DFT results

HSE06+D3(BJ) predicts that Cl substituting for S in WMoSSe3 in Pmm2 (1 in 8) has a substitutional energy of 1.5 eV.